Within r2SCAN meta-GGA, an O atom (bonded to 1 In, 1 Ga and 1 Zn; 3.94 Å from the defect) at an O vacancy holding two H (charge 0; as one H on metal and a hydroxyl; the missing O was bonded to 3 In; nearest metals In at 2.0 Å, In at 2.1 Å, In at 2.3 Å, Zn at 3.0 Å and Zn at 3.2 Å) in InGaZnO4 (amorphous) (remark: such values missed their lab check; a learned potential made the glass; it may ionize in a larger cell; includes a lasting rearrangement of the glass) is found to have an oxygen-17 quadrupolar coupling C_Q of 3.87 MHz and a quadrupolar asymmetry parameter ηQ of 0.01.